Computed values

HfCd2O4 [#12] by r²SCAN+rVV10 => calculated band gap 2.31 eV
L12 Pd3Pt, -1% biaxial strain in the (001) plane by optB86b-vdW (remark: doubtful) => mean Fermi speed 2.550 10⁵ m/s